DFT results

IrRu3W4 (No. 42) by GGA-PBEsol → volume 14.6 Å³/atom
Ag5Ga4 (I4/mmm), (110) surface, 14.0 Å film by MS1 (remark: doubtful: it includes the strain energy of another functional's geometry) → surface formation energy 0.52 J m⁻²
Mg5LaBaSi3 (No. 44) by r²SCAN → mass per unit volume 3.330 g/cm³, mean nearest-neighbour (NN) spacing 2.800 Å, cell parameter a 6.390 Å, unit cell dimension b 6.390 Å, unit-cell edge length c 23.55 Å, average distance from La to its 12 nearest neighbors 3.482 Å
HfVSe3Te (Pm) by HSE06+D3(BJ) → total magnetic moment per atom 0.23 μB per atom